DFT results

Task: estimate the r2SCAN+rVV10 result for C10H18Cu2N4O10 (space group P-1).
Answer: hole mass mh along the layers 6.6 m_0, density-of-states mass md* for holes 6.9 m_0, VB effective density of states at 300 K 4.6e+20 cm^-3, splitting between the top valence band and the next same-spin band 0.01 eV and separation of the valence-band edges of the two spin channels 0.45 eV

Task: estimate the r2SCAN+U+rVV10 result for TmCrCl6 (thulium chromium chloride) (space group No. 5).
Answer: hole mass mh along the layers 5.5 m_0, density-of-states mass md* for holes 3.8 m_0, VB effective density of states at 300 K 1.9e+20 cm^-3, splitting between the top valence band and the next same-spin band 0.10 eV and separation of the valence-band edges of the two spin channels 0.30 eV

Q: What does r2SCAN+rVV10 give for CaCe2Br6 (calcium cerium bromide) (space group No. 12)?
A: The hole mass mh along the layers is 4.5 m_0, the density-of-states mass md* for holes is 3.1 m_0, the VB effective density of states at 300 K is 1.4e+20 cm^-3 and the splitting between the top valence band and the next same-spin band is 0.04 eV.

Q: What does r2SCAN+U+rVV10 give for Br2CrO2Sc (space group No. 25)?
A: The hole mass mh along the layers is 0.87 m_0, the density-of-states mass md* for holes is 2.2 m_0, the VB effective density of states at 300 K is 8.2e+19 cm^-3, the splitting between the top valence band and the next same-spin band is 0.42 eV and the separation of the valence-band edges of the two spin channels is 0.49 eV.

Q: What does r2SCAN+rVV10 give for NaP2Se6V (space group No. 5)?
A: The hole mass mh along the layers is 2.9 m_0, the density-of-states mass md* for holes is 2.7 m_0, the VB effective density of states at 300 K is 1.1e+20 cm^-3, the splitting between the top valence band and the next same-spin band is 0.19 eV and the separation of the valence-band edges of the two spin channels is 0.66 eV.

Task: estimate the r2SCAN+rVV10 result for ScCmCl6 (space group No. 5).
Answer: hole mass mh along the layers 5.0 m_0, density-of-states mass md* for holes 1.8 m_0, VB effective density of states at 300 K 6.3e+19 cm^-3, splitting between the top valence band and the next same-spin band 0.10 eV and separation of the valence-band edges of the two spin channels 0.55 eV

Task: estimate the r2SCAN+rVV10 result for I3NPu2 (space group No. 12).
Answer: hole mass mh along the layers 27 m_0, density-of-states mass md* for holes 10 m_0, VB effective density of states at 300 K 8.1e+20 cm^-3, splitting between the top valence band and the next same-spin band 0.00 eV and separation of the valence-band edges of the two spin channels 1.27 eV

Q: What does r2SCAN+rVV10 give for CdO8PuTe2 (space group No. 12)?
A: The hole mass mh along the layers is 6.6 m_0, the density-of-states mass md* for holes is 6.4 m_0, the VB effective density of states at 300 K is 4.1e+20 cm^-3, the splitting between the top valence band and the next same-spin band is 0.00 eV and the separation of the valence-band edges of the two spin channels is 0.02 eV.

Q: What does r2SCAN+rVV10 give for NpBr4 (neptunium bromide) (space group No. 12)?
A: The hole mass mh along the layers is 4.1 m_0, the density-of-states mass md* for holes is 4.3 m_0, the VB effective density of states at 300 K is 2.2e+20 cm^-3, the splitting between the top valence band and the next same-spin band is 0.03 eV and the separation of the valence-band edges of the two spin channels is 0.31 eV.

Task: estimate the r2SCAN+U+rVV10 result for NiTa2F12 (nickel tantalum fluoride) (space group No. 2).
Answer: hole mass mh along the layers 12 m_0, density-of-states mass md* for holes 11 m_0, VB effective density of states at 300 K 9.2e+20 cm^-3, splitting between the top valence band and the next same-spin band 0.01 eV and separation of the valence-band edges of the two spin channels 0.38 eV

Q: What does r2SCAN+U+rVV10 give for Mn5SnO12 (manganese tin oxide) (space group No. 12)?
A: The hole mass mh along the layers is 5.0 m_0, the density-of-states mass md* for holes is 9.7 m_0, the VB effective density of states at 300 K is 7.6e+20 cm^-3, the splitting between the top valence band and the next same-spin band is 0.04 eV and the separation of the valence-band edges of the two spin channels is 0.19 eV.

Task: estimate the r2SCAN+U+rVV10 result for SnVI4 (tin vanadium iodide) (space group No. 12).
Answer: hole mass mh along the layers 1.9 m_0, density-of-states mass md* for holes 1.2 m_0, VB effective density of states at 300 K 3.4e+19 cm^-3, splitting between the top valence band and the next same-spin band 0.64 eV and separation of the valence-band edges of the two spin channels 0.10 eV

Task: estimate the r2SCAN+U+rVV10 result for Mn5TiO12 (manganese titanium oxide) (space group No. 12).
Answer: hole mass mh along the layers 3.6 m_0, density-of-states mass md* for holes 10 m_0, VB effective density of states at 300 K 8.3e+20 cm^-3, splitting between the top valence band and the next same-spin band 0.03 eV and separation of the valence-band edges of the two spin channels 0.13 eV

Task: estimate the r2SCAN+rVV10 result for CaUBr6 (space group C2/c).
Answer: hole mass mh along the layers 15 m_0, density-of-states mass md* for holes 10 m_0, VB effective density of states at 300 K 8.3e+20 cm^-3, splitting between the top valence band and the next same-spin band 0.00 eV and separation of the valence-band edges of the two spin channels 1.47 eV

Q: What does r2SCAN+rVV10 give for C5H5CoN7O2 (space group P21/c)?
A: The hole mass mh along the layers is 22 m_0, the density-of-states mass md* for holes is 9.1 m_0, the VB effective density of states at 300 K is 6.9e+20 cm^-3, the splitting between the top valence band and the next same-spin band is 0.00 eV and the separation of the valence-band edges of the two spin channels is 0.37 eV.

Task: estimate the r2SCAN+rVV10 result for Pb2Cu3O2(NO3)2(SeO3)2 (space group Cmc21).
Answer: hole mass mh along the layers 8.8 m_0, density-of-states mass md* for holes 7.6 m_0, VB effective density of states at 300 K 5.3e+20 cm^-3, splitting between the top valence band and the next same-spin band 0.00 eV and separation of the valence-band edges of the two spin channels 0.60 eV

Q: What does r2SCAN+U+rVV10 give for Cl2CrFeO2 (space group No. 25)?
A: The hole mass mh along the layers is 0.91 m_0, the density-of-states mass md* for holes is 2.5 m_0, the VB effective density of states at 300 K is 1e+20 cm^-3, the splitting between the top valence band and the next same-spin band is 0.38 eV and the separation of the valence-band edges of the two spin channels is 0.91 eV.

Task: estimate the r2SCAN+U+rVV10 result for CoMn2O6 (cobalt manganese oxide) (space group No. 12).
Answer: hole mass mh along the layers 2.9 m_0, density-of-states mass md* for holes 2.7 m_0, VB effective density of states at 300 K 1.1e+20 cm^-3, splitting between the top valence band and the next same-spin band 0.07 eV and separation of the valence-band edges of the two spin channels 0.23 eV

Q: What does r2SCAN+rVV10 give for PuBr4 (space group C2/m)?
A: The hole mass mh along the layers is 1.1 m_0, the density-of-states mass md* for holes is 1.1 m_0, the VB effective density of states at 300 K is 2.9e+19 cm^-3, the splitting between the top valence band and the next same-spin band is 0.04 eV and the separation of the valence-band edges of the two spin channels is 0.26 eV.

Task: estimate the r2SCAN+U+rVV10 result for CrO5P (space group No. 2).
Answer: hole mass mh along the layers 3.2 m_0, density-of-states mass md* for holes 3.6 m_0, VB effective density of states at 300 K 1.7e+20 cm^-3, splitting between the top valence band and the next same-spin band 0.00 eV and separation of the valence-band edges of the two spin channels 0.54 eV

Task: estimate the r2SCAN+U+rVV10 result for MgCo2Mn4O12 (magnesium cobalt manganese oxide) (space group No. 5).
Answer: hole mass mh along the layers 3.2 m_0, density-of-states mass md* for holes 10 m_0, VB effective density of states at 300 K 8e+20 cm^-3, splitting between the top valence band and the next same-spin band 0.19 eV and separation of the valence-band edges of the two spin channels 0.44 eV

Q: What does r2SCAN+rVV10 give for NaPaBr4 (sodium protactinium bromide) (space group No. 12)?
A: The hole mass mh along the layers is 3.0 m_0, the density-of-states mass md* for holes is 8.9 m_0, the VB effective density of states at 300 K is 6.7e+20 cm^-3 and the splitting between the top valence band and the next same-spin band is 0.00 eV.

Task: estimate the r2SCAN+U+rVV10 result for KVBr4 (potassium vanadium bromide) (space group No. 2).
Answer: hole mass mh along the layers 2.3 m_0, density-of-states mass md* for holes 2.6 m_0, VB effective density of states at 300 K 1.1e+20 cm^-3, splitting between the top valence band and the next same-spin band 0.21 eV and separation of the valence-band edges of the two spin channels 0.31 eV

Q: What does r2SCAN+rVV10 give for Cu2PuCl8 (copper plutonium chloride) (space group No. 2)?
A: The hole mass mh along the layers is 4.7 m_0, the density-of-states mass md* for holes is 4.2 m_0, the VB effective density of states at 300 K is 2.2e+20 cm^-3, the splitting between the top valence band and the next same-spin band is 0.06 eV and the separation of the valence-band edges of the two spin channels is 0.17 eV.